Simulation summary

Within HSE06, the MnP-type SnPd (110) surface (5.0 Å slab) (remark: doubtful) is found to have a vacuum work function of 4.7 eV.